Fe2Ge (I4/mmm), (101) surface, 11.3 Å film
functional: HISS
remark: doubtful: it includes the strain energy of another functional's geometry
surface energy: 1.03 J/m2

Al₂InNi₃(110) slab (P4/mmm), 8.3 Å slab
functional: PET-OMat-S (machine-learned potential)
surface energy: 1.25 J/m2

ScAlN2 (P3m1), (11-20) surface, 8.3 Å film
functional: PET-OMat-S (machine-learned potential)
surface energy: 1.40 J/m2

Heusler AlCo₂Zr(110) slab, 6.4 Å slab
functional: LDA
remark: doubtful: it includes the strain energy of another functional's geometry
surface energy: 2.24 J/m2

Al₅Ag₃(010) slab (Cm), 7.3 Å slab
functional: PET-OMat-S (machine-learned potential)
surface energy: 0.86 J/m2

Pd₈SbSe₂(100) slab (C2/m), 20.9 Å slab
functional: PBEsol
surface energy: 0.73 J/m2

Zr4Zn2S (C2/m), (100) surface, 8.9 Å film
functional: PET-OMAD-S (machine-learned potential)
surface energy: 1.72 J/m2

SnNb₂(001) slab (I4/mmm), 9.1 Å slab
functional: HISS
remark: doubtful: it includes the strain energy of another functional's geometry
surface energy: 3.37 J/m2